Computed values

formula; space group; case; method; work function Φ [eV]
Cr3N2; R-3c; (01-15) slab; r²SCAN; 3.9
Ga3Mg5Ba; Cmcm; (021) slab; r²SCAN; 3.2
Ga4Mn; Im-3m; (110) slab; r²SCAN; 3.9
Hg3Dy2; I4/mmm; (105) slab; r²SCAN; 3.8
Zr3O; Cmmm; (021) surface; r²SCAN; 3.6
Ti10Si3As3; P-62m; (10-10) surface; r²SCAN; 4.4
Nb5SiB2; I4/mcm; (112) surface; r²SCAN; 3.4
hexagonal RhB; -; (10-13) slab; r²SCAN; 4.8